First-principles data

crystal	symmetry	case	functional	remark	result
cubic GaAs	-	vacancy–selenium defect pair (V_Ga–Se_As), charge -2, atom: As with 3 Ga at 2.42 to 2.43 Å, 2.2 Å from the defect	PBEsol ΔSCF on r2SCAN geometries	such values missed their lab check; one k-point can split like atoms by about 0.3 eV	As 3d core-level shift relative to the perfect crystal -1.02 eV
ordered Mg0.25Zn0.75Se	P-43m, #215	interstitial phosphorus, atomically ordered alloy	DD-RSH-CAM	a lower state may be missing; the guest may have taken a host atom's site; this method missed its lab check	(+3/+1) thermodynamic transition level above the valence band edge 0.72 eV; (+3/+1) thermodynamic transition level below the conduction band edge 2.65 eV